First-principles data

Formula & Space group & Method & Result \\
\hline
Cl1 F4 Li1 Np1 & #12 & r²SCAN & electron effective mass mn* (density of states) 9.6 mₑ; conduction band effective density of states Nc at 300 K 7.5e+20 cm⁻³; CB1–CB2 separation within the CBM spin channel 0.17 eV; ΔE from CBM to opposite-spin CBM 0.75 eV; hole mass 23 mₑ; density of states effective mass of holes 12 mₑ \\
Ca1 Mn1 Nb1 O6 Sr1 & #119 & r2SCAN+U & electron effective mass mn* (density of states) 2.2 mₑ; conduction band effective density of states Nc at 300 K 8.2e+19 cm⁻³; CB1–CB2 separation within the CBM spin channel 0.67 eV; hole mass 0.71 mₑ; density of states effective mass of holes 1.6 mₑ; effective density of states in the valence band at 300 K 5.2e+19 cm⁻³ \\
Co1 Cs1 La1 O4 & #11 & r2SCAN+U & electron effective mass mn* (density of states) 15 mₑ; conduction band effective density of states Nc at 300 K 1.4e+21 cm⁻³; CB1–CB2 separation within the CBM spin channel 0.00 eV; hole mass 49 mₑ; density of states effective mass of holes 20 mₑ; effective density of states in the valence band at 300 K 2.2e+21 cm⁻³ \\
Bi1 Cl2 Cu1 S1 & #63 & r²SCAN & electron effective mass mn* (density of states) 0.95 mₑ; conduction band effective density of states Nc at 300 K 2.3e+19 cm⁻³; E_CB2 − E_CB1 0.55 eV; hole mass 1.9 mₑ; density of states effective mass of holes 3.2 mₑ; effective density of states in the valence band at 300 K 1.4e+20 cm⁻³ \\
ErCrO4 & I41/a & r2SCAN+U & electron effective mass mn* (density of states) 2.4 mₑ; conduction band effective density of states Nc at 300 K 9.6e+19 cm⁻³; CB1–CB2 separation within the CBM spin channel 0.98 eV; hole mass 5.2 mₑ; density of states effective mass of holes 12 mₑ; effective density of states in the valence band at 300 K 1.1e+21 cm⁻³ \\
Ag2(SH)Cl & P4mm & r2SCAN+rVV10 & electron effective mass mn* (density of states) 0.40 mₑ; conduction band effective density of states Nc at 300 K 6.5e+18 cm⁻³; E_CB2 − E_CB1 0.78 eV; hole mass 0.93 mₑ; density of states effective mass of holes 1.5 mₑ; effective density of states in the valence band at 300 K 4.7e+19 cm⁻³ \\
Ac3Re2O10 & C2/m & r²SCAN & electron effective mass mn* (density of states) 3.5 mₑ; conduction band effective density of states Nc at 300 K 1.6e+20 cm⁻³; CB1–CB2 separation within the CBM spin channel 0.22 eV; hole mass 8.2 mₑ; density of states effective mass of holes 11 mₑ; effective density of states in the valence band at 300 K 9.3e+20 cm⁻³ \\
Co1 K1 O3 Rb1 & #11 & r2SCAN+U & electron effective mass mn* (density of states) 6.9 mₑ; conduction band effective density of states Nc at 300 K 4.6e+20 cm⁻³; CB1–CB2 separation within the CBM spin channel 0.95 eV; hole mass 8.6 mₑ; density of states effective mass of holes 11 mₑ; effective density of states in the valence band at 300 K 9.1e+20 cm⁻³ \\
Rb2NaVS4 & Fddd & r2SCAN+rVV10 & electron effective mass mn* (density of states) 2.7 mₑ; conduction band effective density of states Nc at 300 K 1.1e+20 cm⁻³; E_CB2 − E_CB1 0.03 eV; hole mass 3.5 mₑ; density of states effective mass of holes 4.2 mₑ; effective density of states in the valence band at 300 K 2.1e+20 cm⁻³ \\
Rb3HSe2O8 (TRHSe) & #15 & r²SCAN & electron effective mass mn* (density of states) 0.58 mₑ; conduction band effective density of states Nc at 300 K 1.1e+19 cm⁻³; E_CB2 − E_CB1 0.91 eV; hole mass 9.1 mₑ; density of states effective mass of holes 9.3 mₑ; effective density of states in the valence band at 300 K 7.1e+20 cm⁻³ \\
B4 La1 Mo1 & #55 & r²SCAN & electron effective mass mn* (density of states) 1.6 mₑ; conduction band effective density of states Nc at 300 K 5.1e+19 cm⁻³; E_CB2 − E_CB1 0.00 eV; hole mass 0.63 mₑ; density of states effective mass of holes 1.4 mₑ; effective density of states in the valence band at 300 K 4.2e+19 cm⁻³ \\
α-zinc metaphosphate & - & r²SCAN & electron effective mass mn* (density of states) 0.47 mₑ; conduction band effective density of states Nc at 300 K 8.2e+18 cm⁻³; E_CB2 − E_CB1 1.82 eV; hole mass 4.7 mₑ; density of states effective mass of holes 7.7 mₑ; effective density of states in the valence band at 300 K 5.4e+20 cm⁻³ \\
Ca3 Cd1 S4 & #123 & r²SCAN & electron effective mass mn* (density of states) 0.37 mₑ; conduction band effective density of states Nc at 300 K 5.7e+18 cm⁻³; E_CB2 − E_CB1 0.58 eV; hole mass 0.60 mₑ; density of states effective mass of holes 2.2 mₑ; effective density of states in the valence band at 300 K 8.4e+19 cm⁻³ \\
KTcF5 & C2/c & r²SCAN & electron effective mass mn* (density of states) 7.0 mₑ; conduction band effective density of states Nc at 300 K 4.6e+20 cm⁻³; CB1–CB2 separation within the CBM spin channel 0.41 eV; hole mass 36 mₑ; density of states effective mass of holes 19 mₑ; effective density of states in the valence band at 300 K 2.1e+21 cm⁻³ \\
As1 Mn2 Na1 O6 & #146 & r2SCAN+U & electron effective mass mn* (density of states) 7.8 mₑ; conduction band effective density of states Nc at 300 K 5.5e+20 cm⁻³; CB1–CB2 separation within the CBM spin channel 0.35 eV; ΔE from CBM to opposite-spin CBM 0.67 eV; hole mass 1.5 mₑ; density of states effective mass of holes 2.9 mₑ \\
Ca1 K2 Te4 Th1 & #10 & r2SCAN+rVV10 & electron effective mass mn* (density of states) 1.1 mₑ; conduction band effective density of states Nc at 300 K 2.7e+19 cm⁻³; E_CB2 − E_CB1 0.81 eV; hole mass 0.96 mₑ; density of states effective mass of holes 1.2 mₑ; effective density of states in the valence band at 300 K 3.2e+19 cm⁻³ \\
F6 Ga1 Li1 Rb2 & #166 & r²SCAN & electron effective mass mn* (density of states) 0.60 mₑ; conduction band effective density of states Nc at 300 K 1.2e+19 cm⁻³; E_CB2 − E_CB1 1.20 eV; hole mass 12 mₑ; density of states effective mass of holes 12 mₑ; effective density of states in the valence band at 300 K 1e+21 cm⁻³ \\
Ca1 F11 Sn2 & #72 & r²SCAN & electron effective mass mn* (density of states) 20 mₑ; conduction band effective density of states Nc at 300 K 2.2e+21 cm⁻³; CB1–CB2 separation within the CBM spin channel 0.00 eV; ΔE from CBM to opposite-spin CBM 2.82 eV; hole mass 3.1 mₑ; density of states effective mass of holes 4.6 mₑ \\
Fe1 K1 O4 Pd1 & #10 & r2SCAN+U & electron effective mass mn* (density of states) 5.9 mₑ; conduction band effective density of states Nc at 300 K 3.6e+20 cm⁻³; CB1–CB2 separation within the CBM spin channel 0.00 eV; hole mass 2.3 mₑ; density of states effective mass of holes 4.8 mₑ; effective density of states in the valence band at 300 K 2.6e+20 cm⁻³ \\
F9 Mg2 Ni1 Tl3 & #164 & r2SCAN+U & electron effective mass mn* (density of states) 7.2 mₑ; conduction band effective density of states Nc at 300 K 4.9e+20 cm⁻³; CB1–CB2 separation within the CBM spin channel 0.00 eV; hole mass 1.9 mₑ; density of states effective mass of holes 6.9 mₑ; effective density of states in the valence band at 300 K 4.6e+20 cm⁻³ \\
Ge1 H3 O8 Y3 & #11 & r²SCAN & electron effective mass mn* (density of states) 0.51 mₑ; conduction band effective density of states Nc at 300 K 9.1e+18 cm⁻³; E_CB2 − E_CB1 0.79 eV; hole mass 2.2 mₑ; density of states effective mass of holes 5.3 mₑ; effective density of states in the valence band at 300 K 3e+20 cm⁻³ \\
SrSc2O4 (strontium scandate) & #227 & r²SCAN & electron effective mass mn* (density of states) 1.5 mₑ; conduction band effective density of states Nc at 300 K 4.6e+19 cm⁻³; E_CB2 − E_CB1 0.00 eV; hole mass 1.7 mₑ; density of states effective mass of holes 6.1 mₑ; effective density of states in the valence band at 300 K 3.8e+20 cm⁻³ \\
BaGeS3 & P21/c & r2SCAN+rVV10 & electron effective mass mn* (density of states) 0.80 mₑ; conduction band effective density of states Nc at 300 K 1.8e+19 cm⁻³; E_CB2 − E_CB1 0.01 eV; hole mass 1.8 mₑ; density of states effective mass of holes 2.0 mₑ; effective density of states in the valence band at 300 K 7e+19 cm⁻³ \\
Cs2 F6 Rb1 Y1 & #225 & r²SCAN & electron effective mass mn* (density of states) 0.48 mₑ; conduction band effective density of states Nc at 300 K 8.4e+18 cm⁻³; E_CB2 − E_CB1 1.19 eV; hole mass 3.8 mₑ; density of states effective mass of holes 37 mₑ; effective density of states in the valence band at 300 K 5.6e+21 cm⁻³ \\